Computed values

fluorinated wurtzite ZnO(10-10), with 11.9 F per nm², surface Zn atom (bonded to 2 O and 2 F, and to O of the adsorbate; 2.6 Å below the adsorbate-free surface's top heavy atom) beside intact adsorbed acetic acid, coverage 0.75 per nm² | PBEsol ΔSCF on r²SCAN+rVV10 geometries (remark: its lab check passed, but had no case like this; the surface is metastable, as it has a lower form; its calibration, in a metal, may not carry over) | Zn 2p3/2 core ionization energy (relative to the vacuum level of the surface with no adsorbate, calibrated using one experimental peak): 1028.10 eV
CH3OH(a) → CH3(a) + OH(a) at the Si-terminated Mo5Si3(110) surface | RPBE//rev-vdW-DF2 (remark: a structure isn't fully relaxed) | ETS − EIS, with the adsorbed reactant as initial state: 0.92 eV | TS energy vs. gas-phase reactant: 0.98 eV
Ni3Si (trinickel silicide) in Pm-3m, Br trapped at a vacancy of Si, bromine with 12 Ni in its first coordination shell | RPBE on rescaled r²SCAN geometries (remark: not checked against measurements; the small cell strains the interstitial, raising its energy) | binding energy of interstitial bromine to the vacancy excluding ZPE (positive for attraction): 5.81 eV | vacancy trap binding energy for the bromine interstitial (attraction positive, r2SCAN ZPVE included): 5.82 eV
scission by HF(aq) with H3PO4(aq) of the Si–N bond in the Si(NH2)2(OH)-N(SiH3)2 cluster model of SiN_x, 3 extra explicit H2O, [preassociated etchant] = 1 M, associative mechanism | PBE0-D3(BJ)/SMD//B3LYP-D4 (remark: this method missed its lab check) | Gibbs free energy of the Si–N-cleavage TS7 relative to the free reactants at 25 °C: -47.7 kJ mol⁻¹ | G_rel of the product complex (25 °C, reference: infinitely separated reactants): -102.9 kJ mol⁻¹